DFT results

formula	system	functional	remark	ΔE of reaction, isolated reactants to isolated products [eV]
a Ge dangling bond (backed by two Ge and one O) near the interface of Al2O3 on Ge(001)	0.9 Å into the Ge from interface 1, the upper (001) face of Ge against Al2O3, total charge 0, reaction: Ge• + HF → Ge-F + H	DFT-HSE06	one path at one site in one model; not checked against measurements	1.01
a Ga dangling bond (backed by two As and one O) near the interface of Al2O3 on cation-terminated In0.5Ga0.5As(001)	0.5 Å into the In0.5Ga0.5As from interface 2, the lower cation-terminated (001) face of In0.5Ga0.5As against Al2O3, total charge 0, reaction: Ga• + HF → Ga-F + H	HISS	one path at one site in one model; not checked against measurements	0.36